{"compound": "clean W(110)", "system": "surface W atom (bonded to 10 W, and to I of the adsorbate; level with the adsorbate-free surface's top heavy atom; one of 6 alike) beside reacted TiI4 (split into I3Ti (on W) and I (on W)), θ = 0.88 nm⁻²", "method": "PBEsol ΔSCF on r2SCAN+rVV10 geometries", "remark": "its lab check passed, but had no case like this; other products may be lower", "EB(W 4f7/2) (EF = 0, calibrated to one experimental line) [eV]": 31.18, "XPS chemical shift of W 4f7/2 from the substrate component [eV]": -0.21}